compound & space group & case & method & remark & result \\
\hline
Σ75 (7-51)[11-2] symmetric tilt grain boundary in fcc Au & - & - & PBEsol + SOC + Landauer transport & the same calculation in r2SCAN missed its lab check; may include another fault beside the boundary; a lower structure may exist; may depend on the cell's size; the boundary is a wide layer; the boundary changed form in its last relaxation & RA product 0.0986 fΩ m²; mean reflection coefficient for electrons 8.07 %; Landauer conductance per unit area 0.8189 ×10¹⁵ S/m² \\
a-Si₃N₄ surface bearing 4.3 NH₂ groups and 4.3 NH groups per nm² & - & reaction [C5H9O2]* + Ru(tmm)(CO)3 → [C5H9O2]Ru(tmm)(CO)2* + CO (Ru(tmm)(CO)3 = tricarbonyl(trimethylenemethane)ruthenium) at a full inhibitor layer of pivalic acid (bound by tBuCOOH + NH2* → C5H9O2* + NH3; 3.4 per nm²), less one molecule per cell,, 1.16 nm² supercell & optB88-vdW//r2SCAN+rVV10 & not checked against measurements; its edge-sharing tetrahedra may be unusually reactive; one patch of a glass that a learned potential made; the slab has a lower form & apparent barrier (transition state vs. separated reactants) 0.86 eV; activation barrier relative to the adsorbed state 1.83 eV; final-state energy with products adsorbed, relative to reactants at infinite separation 0.65 eV; net reaction energy with reactants and products at infinite separation 0.67 eV \\
SOCl₂ adsorbed on α-cristobalite SiO₂(101) with 2.4 × 10¹⁴ OSiMe3 and 2.4 × 10¹⁴ OH per cm² & - & coverage 0.61 per nm², reacted: CH3SOCl2 (with CH3 from the surface, on Si) & HSE06-D3//r2SCAN+rVV10 & not checked against measurements; one of several forms of this termination; other products may be lower & reactive adsorption energy from the gas (negative if exothermic) -0.85 eV \\
a-In-Ga-O (cation ratio In:Ga = 2:1) & - & Ga atom (bonded to 4 O; 3.95 Å from the defect) at an O vacancy (charge 0; the missing O was bonded to 3 In and 1 Ga; nearest metals In at 1.7 Å, In at 2.0 Å, Ga at 2.2 Å, In at 2.7 Å and Ga at 3.3 Å) & r²SCAN & not checked against measurements; a learned potential made the glass; includes a lasting rearrangement of the glass; with the core hole its sign may differ & ΔEB(Ga 1s, initial state) with respect to the pristine-film Ga average 0.16 eV; initial-state Ga 1s core-level shift (CLS) from the same atom's binding energy in the pristine structure -0.08 eV \\
Ru-on-Ru(101̄5) thermal ALD with Ru(C5H4Et)2, O₂ and H₂ dosed in that order & - & doses: 10 Pa for 2 s then 100 Pa for 10 s then 100 Pa for 10 s, with 5 s purges & a mean-field microkinetic model on r2SCAN+rVV10//rev-vdW-DF2 (worse than guessing on published processes) & this model missed its lab check; every site acts as a step edge in the model; the precursor already loosens a ligand as it lands; the model has no sink for the precursor's carbon, so any that stays limits growth; self-limited growth & net Ru growth per cycle at 200 °C 1.4 atoms/nm²; net Ru growth per cycle at 300 °C 1.5 atoms/nm²; net Ru growth per cycle at 400 °C 1.4 atoms/nm² \\
polar orthorhombic (Pca21) HfO2 with Al on 6.25% of the cation sites, Ce on 3.12% of the cation sites and compensating vacancies on 1.56% of the O sites & - & stress-free, one quasi-random Hf29Al2CeO63 cell, single domain, axis 1 the long one and 3 along the polarization as counted from fluorite & r²SCAN & not checked against measurements & piezo coefficient d33 -2.2 pm/V; piezo coefficient d31 -3.9 pm/V; piezo coefficient d32 -1.5 pm/V; piezo coefficient d15 -3.4 pm/V; piezo coefficient d24 8.0 pm/V; thin-film piezoelectric coefficient d33,f along c, substrate-clamped -3.66 pm/V \\
O-vacancy defect in an electrode/orthorhombic Hf₀.₅Zr₀.₅O₂/electrode sandwich (both electrodes TiN(111), extra O: 5.6 atoms nm⁻²) & - & (2 Hf, 1 Zr)-coordinated site in the orthorhombic Hf₀.₅Zr₀.₅O₂ film, 7.1 Å off the outer plane of electrode atoms at interface no. 1, 6.3×10¹³ defects per cm² & HSE06 & one site in one model; includes a false magnetism of the electrode; not checked against measurements & formation energy with EF at the electrode Fermi level, relative to O₂ molecules 6.10 eV; ΔE_scav for O from this site to an interstitial position in the bulk-like part of the electrode (< 0 favourable) 7.18 eV; ΔE(O at this site + existing V_N in electrode → O on the N site), negative if downhill 1.65 eV; ΔE for O transfer from this site to the nearest interface (negative = exothermic) 1.71 eV \\
gas-phase reaction Mo(NtBu)2Br2 → Mo(NtBu)2Br + Br & - & - & PBE0-D3(BJ) & - & reactant Mo-Br distance to the leaving group 2.436 Å; summed Wiberg-Mayer bond order to the departing ligand 0.78; relaxed stretching force constant of the bond being broken 200 N/m; q_Bader(leaving ligand) in the reactant -0.52 e; electronic dissociation energy with fragments kept at their geometries in the reactant 390 kJ/mol \\
Si (silicon) & - & substitutional Ni impurity, charge -1, spin 1/2, about Cs symmetry, nucleus: Si with 4 Si at 2.36 Å, 5.98 Å from the atom with the most spin, mean of 2 alike & PBEsol on HSE06 geometries & not the lowest state that a search found; the ground state is unsure & spin density integrated over the atom's Voronoi cell 0.028 electrons \\
a free-standing (110) film of 5 cation layers cut from polar orthorhombic (Pmn21) HfO2 & - & indexed on a 3.4 × 5.1 × 3.8 Å cell, with 2 H2O taken up on each face per 47 Å² cell & LDA on r2SCAN+rVV10 geometries & not checked against measurements & relative energy (references: bulk monoclinic P21/c and free H₂O, 0 K) 183.4 meV per cation; energy of the parent bulk crystal relative to the bulk monoclinic (P21/c) phase 101.0 meV per cation \\
OH-terminated amorphous Al₂O₃ (7.2 OH nm⁻²) & - & reaction Ta(NMe2)5 → Ta(NMe2)4* + NMe2* (Ta(NMe2)5 = pentakis(dimethylamido)tantalum), 1.11 nm² supercell & rev-vdW-DF2//r2SCAN+rVV10 & r2SCAN+rVV10 missed its lab check on barriers; a higher saddle may lie on the way; a lower path may exist; crowded by its periodic images; includes a rearrangement of the surface; one patch of a glass that a learned potential made; other bonds change too; the slab has a lower form & activation barrier relative to the adsorbed state 2.73 eV \\
monoclinic zirconium dioxide & P2₁/c & complex of a Mg-for-Zr substitution and a Cl-for-O substitution, charge +3, at a 3-fold site of O, C1 symmetry, atom: the defect's Cl, with 2 O, 1 Mg and 3 Zr as neighbours & PBEsol at r2SCAN's lattice & - & Einstein wavenumber ν̃_E in the stiffest direction with the remaining atoms held fixed 432 cm-1 \\
SiGe:N (F-43m, N_N = 7.3×10²⁰ cm⁻³, 3.12% of Si sites) & - & ordered alloy supercell, periodic charge-neutral doping, pristine r2SCAN lattice constants, SOC not included & r²SCAN & not checked against measurements & folding-corrected conduction band slope dE/dk relative to the undoped band's, at the energy one electron per dopant would fill up to 0.90; unfolded CB spectral weight at EF assuming 1 e⁻ per dopant 72 %; fraction of conduction-band weight on nitrogen at the level one electron per dopant would fill to 3.9 %; wavefunction weight of the undoped conduction band on the replaced atom, at the nominal Fermi level for one electron per impurity atom 1.5 % \\
isolated neutral C–Cr diatomic system & - & putative electronic ground state & scalar-relativistic r2SCAN & - & ΔE from the lowest to the next-lowest electronic configuration found at R = 1 Å 0.71 eV; ΔE from the lowest to the next-lowest electronic configuration found at R = 1.1 Å 0.50 eV; ΔE from the lowest to the next-lowest electronic configuration found at R = 1.2 Å 0.39 eV; ΔE from the lowest to the next-lowest electronic configuration found at R = 1.3 Å 0.36 eV; ΔE from the lowest to the next-lowest electronic configuration found at R = 1.4 Å 0.37 eV \\
isolated neutral Tc–Pd diatomic system & - & head-on impact, CM-frame energies, lowest electronic state obtained & scalar-relativistic MP2 & not checked against measurements; less sure, as one determinant describes the pair poorly & r_min at 1 eV 1.867 Å \\
oxygen vacancy with incorporated hydrogen near the interface of amorphous SiO₂ on amorphous InGaZnO₄, model 2 & - & 5.7 Å from interface 2 on the amorphous SiO₂ side & r²SCAN & one site in one model; not checked against measurements & energy gain on capture of a free H atom (positive if bound) without change of the charge state +1 4.20 eV; energy gain on capture of a free H atom (positive if bound) without change of the charge state 0 2.97 eV; binding energy of H relative to a free H atom (positive if bound), Fermi level at the CBM of amorphous InGaZnO₄ 3.90 eV \\
amorphous InGaZnO_x (In/Ga/Zn molar ratio 5/1/6) & - & O atom (bonded to 3 In and 1 Zn; 3.89 Å from the defect) at an O vacancy holding one H (charge -1; as H on metal; the missing O was bonded to 1 In and 3 Zn; nearest metals Zn at 1.6 Å, Zn at 1.8 Å, In at 2.0 Å, Zn at 2.2 Å and Zn at 3.1 Å) & HSE06 on r2SCAN geometries & such values missed their lab check; a learned potential made the glass; it may ionize in a larger cell; metals trap two of the electrons, and in HSE06 such forms are almost never as stable as charge +1 & C_Q(¹⁷O) -1.76 MHz \\
gas-phase reaction InMe2(hmds) → InMe2 + hmds & - & hmds: bis(trimethylsilyl)amido & a collision-limit estimate on PBE0-D3(BJ) & not checked against measurements & log10 of the upper-bound first-order rate constant (s⁻¹) in the high-pressure limit at 200 °C -16.0; log10 of the upper-bound first-order rate constant (s⁻¹) in the high-pressure limit at 300 °C -9.6; log10 of the upper-bound first-order rate constant (s⁻¹) in the high-pressure limit at 400 °C -5.1 \\
intermediate of the gas-phase ligand exchange TaCl5 + Al(N(CH3)2)3 → Ta(N(CH3)2)Cl4 + Al(N(CH3)2)2Cl & - & singlet state, after bond formation but before bond cleavage & ωB97M-V//ωB97X-D3(BJ) & not checked against measurements & ΔH_298 with respect to the isolated reactants -154.5 kJ/mol \\
polar o-HfO₂ co-doped with cation-site Al (3.12%) and anion-site F (1.56%) & - & mechanically free, single Hf₃₁AlO₆₃F SQS, monodomain, long axis as 1, polarization as 3, sign of P taken from the fluorite reference & PBEsol & not checked against measurements & piezoelectric tensor element e33 -1.36 C/m2; piezoelectric tensor element e31 -1.80 C/m2; piezoelectric tensor element e32 -1.49 C/m2; piezoelectric tensor element e15 -0.31 C/m2; piezoelectric tensor element e24 0.63 C/m2 \\
an isolated pair of neutral P and Ba atoms & - & lowest electronic state found, relative to the separate atoms & scalar-relativistic r2SCAN & not checked against measurements & interaction energy at a separation of 2 Å 0.351 eV; interaction energy at a separation of 2.2 Å -1.608 eV; interaction energy at a separation of 2.4 Å -2.344 eV \\
gas-phase dissociative electron attachment e⁻ + SiMe3(NiPr2) → SiMe2(NiPr2)⁻ + CH3 & - & - & ωB97M-V//ωB97X-D3(BJ) & not checked against measurements & reaction threshold energy from thermochemistry at 0 K 2.93 eV \\
bare W(110) surface & - & reaction Mo(PhEt)2 → C16H19Mo* + H* (by C-H scission; Mo(PhEt)2 = bis(ethylbenzene)molybdenum) at a full inhibitor layer of (dimethylamino)trimethylsilane (bound by SiMe3(NMe2) → SiC5H14N* + ½ H2; 2.0 per nm²), surface cell area 1.48 nm², p = 10 Pa & transition-state theory on rev-vdW-DF2//r2SCAN+rVV10 & not checked against measurements; a structure isn't fully relaxed; an unconfirmed saddle; other bonds change too; the inhibitors move aside, over an unknown barrier; with estimated vibrations & base-10 logarithm of the reactive sticking coefficient, 250 °C -13.9 \\
substitutional Ta on the Mo site next to Te vacancy in freestanding 2H-MoTe₂ monolayer & - & - & r2SCAN+rVV10 & - & stable defect charge q (EF = midgap) -1 e \\
Σ19 (532)[-111] symmetric tilt grain boundary in diamond-cubic Ge & - & - & r²SCAN & a lower structure may exist; may depend on the cell's size & radius of the largest interstitial hole, to the nearest nucleus 2.89 Å \\
amorphous InGaZnO4 & - & O atom (bonded to 2 In, 1 Ga and 1 Zn; 3.25 Å from the defect) at an O vacancy holding two H (charge +2; as one H on metal and a hydroxyl; the missing O was bonded to 2 In and 1 Ga; nearest metals Ga at 1.8 Å, In at 2.1 Å, In at 3.0 Å, Ga at 3.7 Å and Ga at 3.7 Å) & HSE06 on r2SCAN geometries & such values missed their lab check; a learned potential made the glass & C_Q(¹⁷O) -3.88 MHz \\
wet-chemical oxidation of silicon by an aqueous HCl/H₂O₂ mixture as modeled at the Si-Si bond of the Si(OH)₃-SiH₃ cluster & - & extra explicit H2O: 3, etchant: 1 M and preassociated, oxidation: multistep & ωB97M-V/SMD//B3LYP-D4 & this method missed its lab check & gas-phase electronic term ΔE‡_gas of the Gibbs energy of activation at 25 °C 9.5 kJ/mol; implicit solvation contribution to the free energy barrier at 25 °C 25.0 kJ/mol; zero-point vibrational energy (ZPVE) contribution to the Gibbs energy of activation at 25 °C 1.0 kJ/mol; ΔH_therm contribution to ΔG‡(25 °C) -2.1 kJ/mol; −TΔS‡ at 25 °C 57.0 kJ/mol \\
gas-phase dissociative ionization e⁻ + HNEt2 → CH3CH2NHCH2⁺ + CH3 + 2 e⁻ & - & parent molecule: diethylamine & PBE0-D3(BJ)//ωB97X-D3(BJ) & - & reaction threshold energy from thermochemistry at 0 K 9.15 eV \\
bare Si(001)-2×1 surface & - & reaction Te (adatom) + Si (top layer) → Te (top layer) + Si (adatom) (an adatom's exchange into the top layer), 2.36 nm² surface cell & transition-state theory on RPBE//r2SCAN+rVV10 & not checked against measurements; a structure isn't fully relaxed & log10[k(400 °C)/s⁻¹] -1.8; log10[k(600 °C)/s⁻¹] 1.6; log10[k(800 °C)/s⁻¹] 3.8; log10[k(1000 °C)/s⁻¹] 5.2 \\
gas-phase dissociative electron attachment e⁻ + ZnEt2(thf) → ZnEt(thf) + C2H5⁻ & - & thf: tetrahydrofuran & r2SCAN-D4//ωB97X-D3(BJ) & not checked against measurements & reaction threshold energy from thermochemistry at 0 K 3.09 eV \\
monoanion [ZnF₂(OH)(H₂O)]⁻ in water solution & - & singlet, tetrahedral structure & B3LYP-D4/C-PCM with no outer waters & - & Zn–F bond length 1.921 Å; Zn–OH bond length 1.920 Å; Zn–OH2 bond length 2.146 Å \\
H-containing amorphous SiOCN (11 at.% H, simulated as Si₄₀O₄₀N₁₈C₁₀H₁₄) & - & one Ne atom & transition-state theory on rev-vdW-DF2 on r2SCAN+rVV10 geometries & not checked against measurements; the glass is a bond-switching model; uncertain by an order of magnitude or more; a real film may be far more permeable; in some cells the top is approximate, as no saddle converged & median log10 gas permeability over 5 cells (mol·m⁻¹·s⁻¹·Pa⁻¹, dilute limit, 25 °C) -21.2; median log10 gas permeability over 5 cells (mol·m⁻¹·s⁻¹·Pa⁻¹, dilute limit, 200 °C) -18.5; median log10 gas permeability over 5 cells (mol·m⁻¹·s⁻¹·Pa⁻¹, dilute limit, 400 °C) -17.0 \\